crystal, system, theory, remark, "W 4f7/2 BE (vs. E_F, one-point calibration to experiment) [eV]", W 4f7/2 chemical shift referenced to the substrate's own W 4f7/2 line [eV]
bare (110)-oriented tungsten surface, "surface W atom (bonded to 10 W, and to C of the adsorbate; 0.1 Å above the adsorbate-free surface's top heavy atom; one of 3 alike) beside the adsorbed product of the step Co(C5H5)(CO)* → Co(C5H5)* + CO* (earlier: CoCp(CO)2 dissociates at its bond to CO), coverage 0.88 per nm²", PBEsol ΔSCF on r²SCAN+rVV10 geometries, "its lab check passed, but had no case like this; the product may have lower forms", 31.20, -0.19